DFT results

crystal & space group & functional & σ$_{abs}$/V for a small spherical nanoparticle in water at λ = 400–700 nm [μm²/μm³] & σ$_{abs}$/V for a small spherical nanoparticle in water at λ = 700–1350 nm [μm²/μm³] \\
\hline
LuPu$_2$O$_6$ & Immm, No. 71 & r2SCAN+U & 8.0 & 3.2 \\
SrLa$_2$Mg$_9$ & R$\bar{3}$m, No. 166 & DFT (r2SCAN) & 20 & 4.9 \\